{"compound": "ordered CuCNSe0.5S0.5", "space_group": "Pm, #6", "method": "DFT-LDA", "remark": "doubtful: it includes the strain energy of another functional's geometry", "alloy formation enthalpy from the R3m parent compounds CuCNS and CuCNSe [meV/atom]": 1.876}